Simulation summary

Task: estimate the DFT-LDA result for (Zn, Hf) co-doped layered hexagonal GaN with 25% Zn and 25% Hf on the cation sites, layers held flat (zero stress, one Ga24Zn12Hf12N48 special quasirandom structure (SQS)) (remark: not checked against measurements).
Answer: relative energy (wurtzite phase = 0) 184.0 meV per formula unit

Task: estimate the DFT-LDA result for layered hexagonal (held flat) GaN with Lu on 16.7% of the cation sites (stress-free, one quasi-random Ga40Lu8N48 cell) (remark: not checked against measurements).
Answer: relative energy (wurtzite phase = 0) 340.4 meV per formula unit

Task: estimate the DFT (PBEsol) result for (Zn, Zr) co-doped layered hexagonal AlN with 4.17% Zn and 4.17% Zr on the cation sites, layers held flat (zero stress, one Al44Zn2Zr2N48 special quasirandom structure (SQS)) (remark: not checked against measurements).
Answer: relative energy (wurtzite phase = 0) 170.5 meV per formula unit

Task: estimate the r²SCAN+rVV10 result for zinc blende AlN doped with 50% Sc on the cation sites (zero stress, one Al24Sc24N48 special quasirandom structure (SQS)) (remark: not checked against measurements).
Answer: relative energy (wurtzite phase = 0) 167.9 meV per formula unit